Computed values

With r²SCAN, we obtain for NaScC2O6 [#115] a volume of 16.2 Å3/atom.
Calculations on MgSrTe2 [#14] with r2SCAN+rVV10 yield a volume of 34.8 Å3/atom.